{"formula": "substitutional B on the Ti site in amorphous TiB2", "case": "mean over sites", "xc": "PBEsol on r²SCAN geometries", "remark": "not checked against measurements; a learned potential made the glass; some hops don't start from their lowest state; some hops end in hardly any well; sites were chosen for an easy hop of the host's atom", "activation barrier for a jump into an adjacent vacant Ti site [eV]": 0.72}